Task: estimate the PBEsol result for BaMnSTe in No. 25.
Answer: DOS near E_F (about ±0.2 eV) 0.343 states/eV per atom, spin polarization P close to the Fermi level -32.96 % and max. atomic spin moment m_s 4.083 μ_B

Q: What does PBE give for K2TaNbO6 in No. 99 (ε_biax = +1% in the (001) plane)?
A: The calculated energy band gap is 1.53 eV.
In the lab, unstrained KTa0.5Nb0.5O3 (alloy) shows a band gap of 3.6 eV.

Task: estimate the r2SCAN result for ZrTiGe2Si2 in No. 3 (ε_biax = -0.5% in the (001) plane).
Answer: V/N 16.1 Å^3/atom

Q: What does PBE give for MoRe in No. 221?
A: The DOS near E_F (about ±0.2 eV) is 0.990 states/eV per atom, the mean Fermi speed is 6.000 10⁵ m/s, the shear modulus (VRH average) is 124.3 GPa, the isotropic Young's modulus in the Voigt–Reuss–Hill (VRH) scheme is 328.4 GPa, the relative energy E_rel (reference: Cmm2 structure) is -20.67 meV per atom and the Poisson's ratio (Voigt–Reuss–Hill average) is 0.322.

Q: What does PBE give for Ba2AlVSe6 in P4/mmm?
A: The DOS near E_F (about ±0.2 eV) is 0.745 states/eV per atom and the spin polarization P close to the Fermi level is 49.48 %.

Q: What does PET-MAD-S 1.6 (machine-learned potential) give for GaB5N4Sb2 in No. 38 (remark: doubtful: it includes the strain energy of another functional's geometry)?
A: The ΔE_f is 0.20 eV per atom.

Task: estimate the PBEsol result for a sheet of TiVO4 (+0.75% uniaxial strain in its plane, at right angles to a shortest lattice vector).
Answer: in-plane lateral strain -0.129 %

Q: What does SevenNet-0 (machine-learned potential) give for Y3Ir2Ga2Sb2 in No. 12?
A: The bulk modulus B is 82 GPa.